DFT results

K2NaMnCl6 (space group I4/m, tetragonal), Ba_K defect, sublattice concentration 1/6
functional: r2SCAN
cell spin magnetic moment: 13 μB
maximum spin magnetic moment on a single atom: 4.145 μB

chalcopyrite zinc germanium arsenide (space group I-42d, tetragonal), Cr_Ge defect, sublattice concentration 1/8
functional: r2SCAN+rVV10
cell spin magnetic moment: 2 μB
maximum spin magnetic moment on a single atom: 2.608 μB

InGaZnO4 (IGZO) (space group R3m, rhombohedral), Nb_Zn defect, sublattice concentration 1/4
functional: TASK
remark: doubtful: the moment doesn't fit the electron count, so bands are partly filled on this k-mesh
cell spin magnetic moment: 2.113 μB
maximum spin magnetic moment on a single atom: 1.589 μB

CaAs2 (space group Pnma, orthorhombic), Ge_As defect (7-fold site), sublattice concentration 1/16
functional: HSE06
remark: doubtful
cell spin magnetic moment: 0.000 μB
maximum spin magnetic moment on a single atom: 0.000 μB

TiMnIrGe (space group F-43m), neutral Ir vacancy, 32-atom cell
functional: r2SCAN+rVV10
remark: doubtful
cell spin magnetic moment: 3 μB
maximum spin magnetic moment on a single atom: 3.678 μB

SrZrAs2O8 (space group C2/m, monoclinic), Ge_As defect, sublattice concentration 1/6
functional: r2SCAN+D3(BJ)
cell spin magnetic moment: 1 μB
maximum spin magnetic moment on a single atom: 0.723 μB

Ba4N2HI (space group R-3m, rhombohedral), Se_I defect, sublattice concentration 1/4
functional: SOGGA11
cell spin magnetic moment: 1.001 μB
maximum spin magnetic moment on a single atom: 0.124 μB

LiScTi2O6 (space group R3, rhombohedral), V_Li[0] defect, supercell size: 40 atoms
functional: r2SCAN
cell spin magnetic moment: 1 μB
maximum spin magnetic moment on a single atom: 0.150 μB

SrCaS2O8 (space group P-3m1), N substituting for O (1-fold site), 1 in 24
functional: r2SCAN+D3(BJ)-ATM
cell spin magnetic moment: 1 μB
maximum spin magnetic moment on a single atom: 0.508 μB

Ni2GeO4 (space group Fd-3m), Se substituting for Ni, 25% Se
functional: r2SCAN
remark: doubtful: the cell's symmetry or starting geometry may have kept it from a lower structure
cell spin magnetic moment: 0.000 μB
maximum spin magnetic moment on a single atom: 0.021 μB

K2BaMo2O8 (space group R-3m, rhombohedral), Nb_Mo defect, sublattice concentration 1/4
functional: SCAN+rVV10
cell spin magnetic moment: 1 μB
maximum spin magnetic moment on a single atom: 0.272 μB

Li5AlS4 (space group P21/m), Ge substituting for Al, 1 in 4
functional: r2SCAN
cell spin magnetic moment: 1 μB
maximum spin magnetic moment on a single atom: 0.199 μB

CaZnO2 (space group P3121), Ag substituting for Zn, 1 in 9
functional: PBEsol
cell spin magnetic moment: 1 μB
maximum spin magnetic moment on a single atom: 0.246 μB

MgCdSSe (space group Pmc21, orthorhombic), Bi_S defect, sublattice concentration 1/8
functional: r2SCAN
cell spin magnetic moment: 1 μB
maximum spin magnetic moment on a single atom: 0.334 μB

Li2B2S5 (space group Cmcm, orthorhombic), Ge_B defect, sublattice concentration 1/8
functional: PBEsol
cell spin magnetic moment: 1 μB
maximum spin magnetic moment on a single atom: 0.175 μB

Ba2NiTe4O10Cl2 (space group P-1), neutral O vacancy (site 1 of 5), 38-atom cell
functional: N12
cell spin magnetic moment: 3.997 μB
maximum spin magnetic moment on a single atom: 1.463 μB

Mg2Cd4SSe5 (space group Pm, monoclinic), Sb_Se defect (site 1 of 5), sublattice concentration 1/10
functional: PBEsol+SOC
remark: doubtful: the moment doesn't fit the electron count, so bands are partly filled on this k-mesh
cell spin magnetic moment: 0.670 μB
maximum spin magnetic moment on a single atom: 0.149 μB
largest orbital moment magnitude on any atom: 0.026 μB

Y3ScO6 (space group Cmc21, orthorhombic), Hf_Sc defect, sublattice concentration 1/4
functional: r2SCAN
cell spin magnetic moment: 1 μB
maximum spin magnetic moment on a single atom: 0.118 μB

Cu3NbS3Se (space group R3m, rhombohedral), Mg_Cu defect, sublattice concentration 1/12
functional: TM
cell spin magnetic moment: 0.996 μB
maximum spin magnetic moment on a single atom: 0.274 μB

W2CrTeO12 (space group P1, triclinic), V_W[0] defect (5-fold site), supercell size: 32 atoms
functional: r2SCAN
cell spin magnetic moment: 6 μB
maximum spin magnetic moment on a single atom: 1.581 μB

V2CdCl6 (space group C2/m, monoclinic), Cr_V defect, sublattice concentration 1/6
functional: rVV10
remark: not the ground state
cell spin magnetic moment: 19 μB
maximum spin magnetic moment on a single atom: 3.627 μB

BGO (bismuth germanate), Ta_Bi defect, sublattice concentration 1/8
functional: PBEsol
cell spin magnetic moment: 2 μB
maximum spin magnetic moment on a single atom: 0.110 μB

Na2Al2SSe3 (space group C2, monoclinic), Sb_S defect, sublattice concentration 1/6
functional: LDA
cell spin magnetic moment: 1 μB
maximum spin magnetic moment on a single atom: 0.646 μB

Fe6CoSi (space group P4/mmm, tetragonal), Sb_Si defect, sublattice concentration 1/4
functional: PBEsol
cell spin magnetic moment: 57.04 μB
maximum spin magnetic moment on a single atom: 2.465 μB

Cs2K2HgAs2 (space group R-3m, rhombohedral), V_K[0] defect, supercell size: 28 atoms
functional: r2SCAN
cell spin magnetic moment: 1 μB
maximum spin magnetic moment on a single atom: 0.097 μB

ZnN6 (space group C2, monoclinic), Mo_Zn defect, dopant: Mo, 12.5%
functional: r2SCAN
cell spin magnetic moment: 2 μB

ferroelectric LiNbO3 (space group R3c), Y substituting for Nb, 1 in 8
functional: PBEsol
cell spin magnetic moment: 2 μB
maximum spin magnetic moment on a single atom: 0.458 μB

Y2VO5 (space group C2/c, monoclinic), Cr_V defect, sublattice concentration 1/4
functional: PBEsol+U
cell spin magnetic moment: 5 μB
maximum spin magnetic moment on a single atom: 1.890 μB

NaLa2NbO6 (space group R3, rhombohedral), Na_La[0] defect (site 1 of 2), supercell size: 30 atoms
functional: PBEsol
cell spin magnetic moment: 1.996 μB
maximum spin magnetic moment on a single atom: 0.543 μB

CaFe2BiO6 (space group R3, rhombohedral), Mn_Fe defect (site 2 of 2), sublattice concentration 1/8
functional: HSE06
cell spin magnetic moment: 35 μB
maximum spin magnetic moment on a single atom: 3.954 μB

Li2AgInCl6 (space group R3), Hg substituting for In, 1 in 4
functional: r2SCAN+rVV10
cell spin magnetic moment: 1 μB
maximum spin magnetic moment on a single atom: 0.144 μB

Ge2MnTe4 (space group R-3m, rhombohedral), Sn_Mn defect, sublattice concentration 1/4
functional: HSE06
cell spin magnetic moment: 10.88 μB
maximum spin magnetic moment on a single atom: 4.323 μB